{"compound": "Co(0001) with no preadsorbed species", "system": "band of the symmetric Co-Mo stretch of Mo bonded to Cl, four Co and two O (mixed with the motion of the slab's own bonds; one mode per cell) at the reacting site after the step MoO2Cl2 → MoO2Cl* + Cl*, lateral cell size 0.8 nm²", "method": "rev-vdW-DF2", "remark": "the product may have lower forms", "mean length of the stretching bonds [Å]": 2.314}
{"compound": "amorphous HfO2 on amorphous InGa3Zn2O8", "system": "O atom (bonded to 1 Zn at 2.08 Å, 1 Hf at 2.15 Å and 1 In at 2.20 Å; 4.5 Å from the defect's centre; 1.9 Å into the amorphous InGa3Zn2O8 from the interface) at an O vacancy (charge +2; 2.0 Å into the amorphous HfO2 from the interface) in a stack", "method": "HSE06 hybrid DFT", "remark": "one small model of the interface", "intrinsic-atomic-orbital (IAO) charge of O (ground state) [e]": -0.92}
{"compound": "C", "space_group": "Fd-3m", "system": "Ge on C's site next to a vacancy of C, charge 0, spin 1, about D3d symmetry, nucleus: C with 4 C at 1.54 to 1.56 Å, 2.46 Å from the atom with the most spin, mean of 6 alike", "method": "PBEsol on HSE06 geometries", "isotropic ¹³C hyperfine coupling a [MHz]": 4.31, "axial ¹³C hyperfine coupling b (A∥ = a + 2b) [MHz]": 1.11, "net spin on the atom (in its Voronoi cell) [electrons]": 0.015}
{"compound": "reaction Ni(acac)2* → Ni(CH3C(O)CHC(CH2)O)(acac)* + H* on Ni/Si-terminated NiSi(111) precovered with 7.8 Ni per nm²", "system": "1.54 nm² cell, acac: acetylacetonate", "method": "rev-vdW-DF2", "remark": "this method missed its lab check on clean surfaces' barriers; it binds differently on the clean surface", "energy of the transition state less that on the clean surface, both relative to the gas [eV]": 0.12}
{"compound": "O vacancy near the monoclinic-ZrO2(001)/amorphous-SiO2 interface", "system": "z = 1.9 Å into a-SiO2 (z = 0 at interface 2), bonding neighbors: 2 Si", "method": "HSE06 hybrid DFT", "remark": "one site in one model; a metastable level; this method missed its lab check", "vertical level above valence band of monoclinic ZrO2 (charge +1 to 0) [eV]": 3.20, "relaxation energy after the vertical transition (charge +1 to 0) [eV]": 2.04, "mass-weighted displacement ΔQ between the charge states (+1/0) [amu^½ Å]": 2.6}
{"compound": "zinc-blende indium monophosphide", "system": "Cl on the P site, charge-neutral defect, Cl relaxed from the lattice site to an interstitial-like position next to a vacancy", "method": "r²SCAN + T-matrix and Boltzmann transport", "remark": "this method missed its lab check; rough, as an atom is too loosely held to be harmonic", "threshold defect concentration (lowering the lattice thermal conductivity at 300 K by 10%) [cm⁻³]": 4.7e+17, "threshold defect concentration (lowering the lattice thermal conductivity at 300 K by 50%) [cm⁻³]": 1.1e+19}
{"compound": "low-cristobalite SiO2 (101) facet terminated by single silanols at 4.9/nm²", "system": "surface O atom (bonded to Si, and to Hf of the adsorbate; 0.3 Å below the adsorbate-free surface's top heavy atom) beside the adsorbed product of the step O-Hf(NEt2)3* + H2S → O-Hf(NEt2)2(SH)* + HNEt2 (earlier: Hf(NEt2)4 binds at O-H and loses NEt2 as HNEt2), surface coverage 0.61 nm⁻²", "method": "HSE06 ΔSCF on r²SCAN+rVV10 geometries", "remark": "its lab check passed, but had no case like this; the product may have lower forms", "core-level O 1s binding energy (from the vacuum level of the adsorbate-free surface, calibrated to one measured line) [eV]": 536.35, "core-level O 1s binding-energy shift (relative to the substrate's own line) [eV]": -1.61}
{"compound": "the reaction Al(acac)I* → Al(acac)* + I* on Al/Cu-terminated η2-CuAl(001) (axes b < c < a)", "system": "acac: acetylacetonate", "method": "RPBE//rev-vdW-DF2", "remark": "this method puts whole depositions too far uphill", "reaction energy (each species adsorbed separately) [eV]": 0.53}
{"compound": "orthorhombic hafnium dioxide (HfO2)", "space_group": "Pca2_1, orthorhombic", "system": "N-Ta pair (N_O–Ta_Hf), ground-state structure at each charge state q", "method": "HSE06 hybrid DFT", "remark": "not checked against measurements", "relaxation volume (charge -1, Fermi level at the valence band top) [Å³]": 1.4, "relaxation volume (charge -1, Fermi level at the conduction band bottom) [Å³]": 0.0}
{"compound": "hydroxylated cubic bixbyite In2O3(111) (3.4 bridging OH/nm²)", "system": "C atom (in C4H13N2OSn; bonded to 3 H and N; one of 4 alike) of the adsorbed product of the step O-Sn(NMe2)3* + H2O → O-Sn(NMe2)2(OH)* + HNMe2 (earlier: Sn(NMe2)4 binds at O-H and loses NMe2 as HNMe2), surface coverage 0.56 nm⁻²", "method": "PBEsol ΔSCF on r²SCAN+rVV10 geometries", "remark": "not checked against measurements; the product may have lower forms", "core-level C 1s binding-energy shift (relative to C bonded to 3 H and N in gaseous Sn(NMe2)4) [eV]": -1.23}
{"compound": "H_int in a-InGaSnZnO, In:Ga:Sn:Zn = 2:1:1:2", "system": "145-atom supercell, sample 3", "method": "HISS", "remark": "a learned potential made the glass; the activation energy is too high, to judge by measurements on In-Ga-Zn oxides", "long-range migration barrier from the deepest site (charge +1) [eV]": 1.26}
{"compound": "O-covered Mo(110) (2×1, 0.5 ML, threefold hollows)", "system": "band of the Mo-N stretch of NH2 bonded to Mo and N (mixed with the skeletal bend at NH bonded to two Mo and N; one mode per cell) at the reacting site after the step N2H4 → NHNH2* + H* (N2H4 dissociates at a bond to H), lateral cell size 1.1 nm²", "method": "rev-vdW-DF2", "remark": "not checked against measurements; the product may have lower forms", "infrared intensity (per cell, field normal to the surface) [km/mol]": 0.0}
{"compound": "amorphous indium zinc oxide with an atomic In:Zn ratio of 1:3", "system": "O atom (neighbours Zn at 1.97 Å (which has 4 O), In at 2.04 Å (4 O), In at 2.10 Å (6 O); 2.36 Å from the defect) at interstitial H (charge -1; as H on metal; nearest metals Zn at 1.6 Å, Zn at 1.7 Å, Zn at 2.0 Å, Zn at 2.6 Å and Zn at 3.4 Å)", "method": "HSE06 ΔSCF on r²SCAN geometries", "remark": "not checked against measurements; a learned potential made the glass; usually not the lowest form at this charge; without the cell's charged background, about 0.2 eV higher per unit of positive charge", "core-level O 1s binding-energy shift (relative to its element's mean in the defect-free film) [eV]": -0.49}
{"compound": "dissociation of adsorbed SiF4 into adsorbed SiF3 and F on Si/Ti-terminated C54 TiSi2(131) (a < b < c setting)", "method": "RPBE//rev-vdW-DF2", "remark": "not checked against measurements", "reaction energy (each species adsorbed separately) [eV]": -1.21}
{"compound": "prereaction complex for the insertion SiCl(CH3)3(g) + SiHCl(g) → CH3Si(CH3)2SiHCl2(g)", "system": "total electron spin 0", "method": "ωB97M-V//ωB97X-D3(BJ)", "remark": "not checked against measurements", "enthalpy at 298 K relative to the separated reactants [kJ/mol]": -33.7}
{"compound": "the reaction CoCp2* → Co(cyclo[CCHCHCHCH])(Cp)* + H* on Co/Si-terminated CoSi(100) precovered with 3.8 I per nm²", "system": "1.56 nm² cell", "method": "RPBE//rev-vdW-DF2", "remark": "the search may have missed a lower arrangement of the layer", "activation barrier from the adsorbed reactant [eV]": 0.35, "energy of the transition state less that on the clean surface, both relative to the gas [eV]": -0.26}
{"compound": "the gas-phase ligand exchange Nb(C2H5)F4 + Zn(C2H5)2 → Nb(C2H5)2F3 + Zn(C2H5)F", "method": "ωB97X-D3(BJ)", "Zn-F distance (new bond in the second product) [Å]": 1.76, "Zn-F Mayer bond order (new bond in the second product)": 0.79, "Hirshfeld charge on the Zn in the second product [e]": 0.56}
{"compound": "interstitial O near the SiO2/Si0.5Ge0.5(001) interface, with Si0.5Ge0.5 strained to match Si", "system": "0.4 Å into the Si0.5Ge0.5 from interface 1, bonded to 1 Ge + 1 Si at charge 0", "method": "TASK", "remark": "one site in one model; shallow levels aren't counted; includes a wider rearrangement of the stack", "stable charge across the gap of Si0.5Ge0.5 [e]": 0.00}
{"compound": "H-terminated Si(100)-(2×1) (one H per dimer atom)", "system": "band of the C-C stretch of CH3 bonded to C (mixed with the N-C stretch of CH3 bonded to N; N-C stretch of CH2 bonded to C and N; the 2nd highest in wavenumber of 3 such; one mode per cell) at the reacting site after the step Si-H* + Hf(NEtMe)4 → Si-Hf(NEtMe)3* + HNEtMe, lateral cell size 1.2 nm²", "method": "DFT (PBEsol)", "remark": "the product may have lower forms", "harmonic wavenumber [cm-1]": 993}
{"compound": "LiF(100)", "system": "reaction Li* + F* + THF(g) → Li vacancy + LiF(THF)(g) at a top Li atom (originally bonded to 5 F), lateral cell area of 1.18 nm²", "method": "HSE06-D3(BJ)//r²SCAN+rVV10", "remark": "not checked against measurements", "overall reaction energy per atom removed [eV]": 3.32}
{"compound": "single Sn atom adsorbed at an A-type, square-microfaceted step of Ru(0001)", "method": "DFT (PBEsol)", "energy at the step's foot relative to the terrace [eV]": -1.091}
{"compound": "rhombohedral lanthanum aluminum oxide", "system": "N on the O site, net spin moment: 1 μB for charge +2, 2 μB for charge +1, metastable defect configuration for charge +1", "method": "HSE06 hybrid DFT", "remark": "one charge is never the lowest (negative U); a lower electronic state was found; from an extrapolated curve; such values missed their lab check", "relaxation energy (charge +1, from the geometry of charge +2) [eV]": 1.39, "Huang Rhys factor (charge +1, from the geometry of charge +2)": 53}
{"compound": "non-crystalline In–Ga–Zn oxide with [In]:[Ga]:[Zn] = 5:1:3", "system": "In atom (bonded to 5 O; 3.00 Å from the defect) at an O vacancy (charge +2; the missing O was bonded to 3 In and 1 Zn; nearest metals Zn at 2.2 Å, In at 2.4 Å, In at 2.5 Å, In at 2.6 Å and In at 3.0 Å)", "method": "LAK on r²SCAN geometries", "remark": "such values missed their lab check, which had only other elements; a learned potential made the glass", "quadrupole coupling C_Q of ¹¹⁵In [MHz]": 253}
{"compound": "cyclo-CH(O)CHCHCHCHCH adsorption structure on Rh(100)", "method": "rev-vdW-DF2", "net Bader charge on the adsorbate [e]": -0.65, "work function change on adsorption (one adsorbate per 1.16 nm²) [eV]": -0.77, "highest harmonic wavenumber of the adsorbate [cm-1]": 3089}